First-principles data

Bi<sub>2</sub>CoFeO<sub>6</sub> in P4mm; r²SCAN; magnetic moment: 0.0 μB per atom
La2MgN2 in I4/mmm; r²SCAN; width of the hyperbolic range of photon energy: 0.97 eV; chroma C*: 15; lightness L*: 70; redness a*: -3; yellowness b*: 15; least plasma energy over polarisations: 2.37 eV
ZnAlON in Pmc2<sub>1</sub>; full matrix elements in PBEsol, on HSE06's bands; electron mobility from full matrix elements: 260 cm²/(V s)
NaAgV<sub>2</sub>O<sub>4</sub>F<sub>4</sub> in P2/c; HSE06; calculated least direct gap: 3.15 eV
Mg<sub>3</sub>TeO<sub>6</sub> in R-3, (11-20) face; r2SCAN+rVV10; surface energy: 1.5 J/m²
Cs<sub>2</sub>Te<sub>3</sub> in Cmc2<sub>1</sub>; r²SCAN; density: 4.58 g/cm³; energy above competing phases: -25 meV/atom; cohesive energy: 2.56 eV/atom
CaAg<sub>2</sub>Ga in Pnma, (100) face; r²SCAN; surface energy: 0.9 J/m²
AgBTe<sub>2</sub> in I-42d; TASK; calculated excess of the least direct gap over the band gap in TASK: 0.00 eV
cubic Ti<sub>2</sub>C, (100) face; r2SCAN+rVV10; work function: 3.9 eV
Zr5Al3N in P63/mcm; r²SCAN; density: 5.53 g/cm³; energy above competing phases: 53 meV/atom; cohesive energy: 5.68 eV/atom; states at Fermi level: 0.63 per eV per atom
Ba2Bi2O5 in P21/c; r2SCAN+rVV10; bulk modulus: 56 GPa
Ba<sub>2</sub>SrO<sub>3</sub> in Immm; DD-RSH-CAM with spin-orbit coupling; calculated excess of the least direct gap over the band gap by DD-RSH-CAM: 0.00 eV
Au<sub>6</sub>Cd<sub>8</sub>Al in R-3, (2-1-16) face; r²SCAN; surface energy: 0.8 J/m²
AcIn<sub>4</sub> in Imma; r2SCAN+rVV10; spin polarisation of the current, negative for the minority spin: 0.00 %; root-mean-square Fermi velocity: 6.44 10⁵ m/s; lowest plasma frequency of any direction: 3.81 eV; resistivity times mean free path: 19.7 10⁻¹⁶ Ω m²; resistivity times mean free path, along the best axis: 16.8 10⁻¹⁶ Ω m²; resistivity times mean free path, along the worst axis: 22.1 10⁻¹⁶ Ω m²
Mg<sub>8</sub>V<sub>5</sub>O<sub>16</sub> in P1; HSE06; calculated band gap: 1.4 eV
SnAsTe<sub>3</sub> in R3m; phonons alone in PBEsol, at 300 K; mean free path of electrons at 300 K: 4.3 nm
Sc2CoIn8 in P4/mmm; r²SCAN; spin polarisation of the current, negative for the minority spin: 0.00 %; lowest plasma frequency of any direction: 3.03 eV; highest plasma frequency of any direction: 4.73 eV; resistivity times mean free path: 18.5 10⁻¹⁶ Ω m²; resistivity times mean free path, along the best axis: 15.5 10⁻¹⁶ Ω m²; resistivity times mean free path, along the worst axis: 30.2 10⁻¹⁶ Ω m²
AgIn<sub>5</sub>Te<sub>4</sub>S<sub>4</sub> in P-42m; r2SCAN+rVV10; volume: 30 Å³ per atom
CsAsCl<sub>4</sub> in P2<sub>1</sub>; r²SCAN; bulk modulus: 9 GPa
SrPtZn in Pnma, (210) face; LDA; surface energy: 0.9 J/m²
Fe<sub>3</sub>Al in Fm-3m; r²SCAN; magnetic moment: 1.9 μB per atom; vs observed: saturation moment per atom 1.3 μB
Li2VSiO5 in P4/nmm; r2SCAN+U; shear modulus: 68 GPa; Young's modulus: 169 GPa
Ca<sub>3</sub>Al<sub>2</sub>P<sub>4</sub> in C2/c; HSE06; calculated least direct gap: 1.90 eV
anti-CdI2-type Ti<sub>2</sub>O; r2SCAN+D4, with independent particles; film's extinction coefficient k at 248 nm: 2.52; film's refractive index n at 248 nm: 1.34
Cu2MnSn in Fm-3m; r²SCAN; shear modulus: 31 GPa; Young's modulus: 84 GPa
Sc5HfN5 in C2/m, (201) surface; r²SCAN; work function: 2.3 eV
La<sub>2</sub>SnSe in I4<sub>1</sub>/amd; Boltzmann equation in r2SCAN; share of the lattice thermal conductivity that is tunnelling between modes at 300 K by the Boltzmann equation in r2SCAN: 2.05 %; mean width of the phonons, as a share of their frequency, at 300 K by the Boltzmann equation in r2SCAN: 0.70 %
ordered Cd<sub>0.5</sub>Zn<sub>0.5</sub>Te in I-42d; r2SCAN+rVV10; shear modulus: 19 GPa; Young's modulus: 49 GPa
Hf<sub>2</sub>SiSe<sub>2</sub> in R-3m; Meep, on r2SCAN+rVV10; wire-grid extinction ratio at 365 nm: 20.1 dB; wire-grid transmittance at 365 nm: 69 %
ordered Cd<sub>0.5</sub>Zn<sub>0.5</sub>S in P-4m2; HSE06; calculated band gap: 2.5 eV
Fe<sub>7</sub>Ge<sub>5</sub>O<sub>18</sub> in P1; r2SCAN+U+rVV10; bulk modulus: 202 GPa
GeCl in R-3m; HSE06; calculated least direct gap: 1.09 eV; calculated band gap with spin-orbit coupling: 0.99 eV